DFT results

| crystal | symmetry | functional | maximum thickness-shear-mode (TSM) coupling coefficient k² [%] | maximum clamped-film piezoelectric constant e_31,f [C m⁻²] | largest energy harvesting figure of merit e_31,f²/ε [GPa] |
|---|---|---|---|---|---|
| In8Ba8O19 | Cm | r2SCAN meta-GGA | 2.1 | 0.65 | 2.4 |